First-principles data

r2SCAN run on Zr6TiV3Ag2 in I4mm (remark: doubtful) finished: magnetization M = 0.38 Bohr magnetons per atom
LDA run on Mg2Ru3O8 in C2/m finished: magnetization M = 0.05 Bohr magnetons per atom
r2SCAN run on rhombohedral bismuth iron oxide in R3c, +1.8% shear deformation between [1-100] and [11-20] finished: magnetization M = 0.00 Bohr magnetons per atom [measured: BiFeO3 (perovskite): saturation moment per atom 0.01 μB (in a saturating field, 5 K, weak ferromagnetism of canted antiferromagnet, epitaxial film, SQUID magnetometry)]
HSE06 run on Ta2RuCo3Ni2 in Cmmm finished: magnetization M = 0.39 Bohr magnetons per atom
PBEsol run on hexagonal dicerium trioxide, (11-20) biaxial strain, ε = -4.5% finished: magnetization M = 0.40 Bohr magnetons per atom
MS-PBEl run on MnMoPtNi in Pmmm, in the VMoPtNi lattice (remark: doubtful) finished: magnetization M = 0.27 Bohr magnetons per atom
r2SCAN run on MnFe6Ge6 in P6/mmm, under uniaxial strain of +2% in the [11-20] direction finished: magnetization M = 1.31 Bohr magnetons per atom
r2SCAN+D3(BJ)-ATM run on Ti3Ir in Fm-3m (remark: not the ground state) finished: magnetization M = 0.69 Bohr magnetons per atom
LDA run on Ba2CoPtN in P4/mmm, under 6 GPa finished: magnetization M = 0.00 Bohr magnetons per atom
r2SCAN run on CePt2Zn3 in P6/mmm, (0001) biaxial strain, ε = -2% finished: magnetization M = 0.14 Bohr magnetons per atom
OFR2 run on TiCr2VC2 in P63/mmc (remark: doubtful) finished: magnetization M = 0.01 Bohr magnetons per atom
rVV10 run on B2 CoFe, under uniaxial strain of +0.8% in the [001] direction finished: magnetization M = 2.25 Bohr magnetons per atom [measured: unstrained CoFe (Pm-3m): saturation moment per atom 2.4 μB (nearly complete atomic order)]